Calculated properties

With HSE06, we obtain for the Zn_Al-Zn_Al complex in wurtzite AlN [P6_3mc] (charge 0, spin 1, about Cs symmetry, nucleus: Zn with 4 N at 1.97 to 2.20 Å, part of the defect, 2.2 Å from the atom with the most spin) (remark: sensitive to the k-mesh; the isotropic part lacks core polarization) a smallest-magnitude principal value of the ⁶⁷Zn hyperfine tensor of -16.5 MHz, an intermediate-magnitude principal value of the ⁶⁷Zn hyperfine tensor of -29.5 MHz and a largest-magnitude principal value of the ⁶⁷Zn hyperfine tensor of -30.4 MHz.

Calculations on the Sn_Zn-Ag_Zn complex in zincite (ZnO) (charge +2, spin 1/2, about C1 symmetry, nucleus: Zn with 4 O at 1.96 to 1.98 Å, 3.44 Å from the atom with the most spin) with HSE06 (remark: the isotropic part lacks core polarization) yield a smallest-magnitude principal value of the ⁶⁷Zn hyperfine tensor of -4.98 MHz, an intermediate-magnitude principal value of the ⁶⁷Zn hyperfine tensor of -5.74 MHz and a largest-magnitude principal value of the ⁶⁷Zn hyperfine tensor of -7.35 MHz.

With HSE06, we obtain for C on Al's site next to Zn on Al's site in alpha-Al2O3 [R-3c] (charge +1, spin 1/2, about C1 symmetry, nucleus: Zn with 5 O at 1.93 to 2.14 Å, part of the defect, 1.94 Å from the atom with the most spin) (remark: the isotropic part lacks core polarization) a smallest-magnitude principal value of the ⁶⁷Zn hyperfine tensor of -11.7 MHz, an intermediate-magnitude principal value of the ⁶⁷Zn hyperfine tensor of -19.8 MHz and a largest-magnitude principal value of the ⁶⁷Zn hyperfine tensor of -22.3 MHz.

With HSE06, we obtain for the Zn_Ga-Mn_Ga complex in α-GaN (charge -1, spin 2, about Cs symmetry, nucleus: Zn with 4 N at 2.02 to 2.09 Å, part of the defect, 3.11 Å from the atom with the most spin) (remark: the isotropic part lacks core polarization) a smallest-magnitude principal value of the ⁶⁷Zn hyperfine tensor of 2.23 MHz, an intermediate-magnitude principal value of the ⁶⁷Zn hyperfine tensor of 2.52 MHz and a largest-magnitude principal value of the ⁶⁷Zn hyperfine tensor of 2.70 MHz.